| crystal | space group | theory | ε<sub>1</sub> at 633 nm | absorptive part ε<sub>2</sub> of the complex permittivity for 633 nm light |
|---|---|---|---|---|
| tetragonal La<sub>2</sub>Ni<sub>3</sub>ZnGe<sub>4</sub> | P-4m2 | r2SCAN meta-GGA | 2.5 | 13 |
| ScZrFeIr | F-43m | r2SCAN meta-GGA | 5.3 | 21 |
| Ru4IrGa5 | P4/mmm | r2SCAN meta-GGA | 1.8 | 6.6 |
| orthorhombic Zr<sub>2</sub>AgIn<sub>5</sub> | Pbam | r2SCAN meta-GGA | 9.3 | 29 |
| La4Pd12Si | Im-3m | r2SCAN meta-GGA | 9.5 | 14 |
| monoclinic Y<sub>2</sub>RhSn | P2<sub>1</sub>/m | r2SCAN meta-GGA | -3.6 | 17 |
| tetragonal MoPt<sub>2</sub>Au | P4/mmm | r2SCAN meta-GGA | -1.2 | 27 |
| orthorhombic HfPd<sub>5</sub>Au<sub>6</sub> | Immm | r2SCAN meta-GGA | -5.5 | 21 |
| rhombohedral Y<sub>2</sub>Pd<sub>15</sub>Ag<sub>2</sub> | R-3m | r2SCAN meta-GGA | -6.7 | 18 |
| tetragonal Rb<sub>5</sub>PdAuO<sub>2</sub> | P4/mmm | r2SCAN+rVV10 | 1.2 | 3.1 |
| monoclinic AuSb<sub>4</sub> | P2<sub>1</sub>/c | r2SCAN+rVV10 | 1.6 | 26 |
| tetragonal YScPd<sub>14</sub> | P4/mmm | r2SCAN meta-GGA | -2.8 | 19 |
| hexagonal Pr<sub>2</sub>CBr | P6<sub>3</sub>/mmc | r2SCAN meta-GGA | 7.9 | 5.0 |
| tetragonal Ta<sub>2</sub>WRu<sub>5</sub>B<sub>2</sub> | P4/mbm | r2SCAN meta-GGA | 25 | 25 |
| orthorhombic Ca<sub>3</sub>Ga<sub>2</sub>Si<sub>3</sub> | Cmcm | r2SCAN meta-GGA | 9.2 | 13 |
| γ-Ni<sub>2</sub>Zn<sub>11</sub> | - | r2SCAN meta-GGA | -8.4 | 43 |
| tetragonal Ca<sub>2</sub>YCu<sub>2</sub> | P4/mbm | r2SCAN meta-GGA | -7.5 | 14 |
| hexagonal La<sub>3</sub>Mg<sub>3</sub>IrPd<sub>2</sub> | P-62m | r2SCAN meta-GGA | -7.4 | 13 |
| tetragonal ScNbSi | I4/mmm | r2SCAN meta-GGA | 2.0 | 20 |
| orthorhombic Ba<sub>3</sub>Pt<sub>2</sub>Sn<sub>3</sub> | Cmcm | r2SCAN meta-GGA | 2.2 | 11 |
| rhombohedral Sr<sub>3</sub>Mg<sub>2</sub>Zn<sub>7</sub> | R-3m | r2SCAN meta-GGA | -14 | 11 |
| Sc6Au2CO | Fm-3m | r2SCAN meta-GGA | 8.4 | 17 |
| orthorhombic BaScZn<sub>10</sub> | Pmmm | r2SCAN meta-GGA | -2.3 | 27 |
| monoclinic PdAu<sub>2</sub>Sn<sub>2</sub>Sb<sub>2</sub> | C2/m | r2SCAN meta-GGA | -14 | 26 |